## Si1 Sn1 Sr2 in #38
r2SCAN meta-GGA results
interband ε2 (0.5 eV): 7.2
interband ε2 (0.75 eV): 11
interband ε2 (1 eV): 7.3
interband ε2 (1.25 eV): 3.9
interband ε2 (1.5 eV): 4.8
interband ε2 (2 eV): 11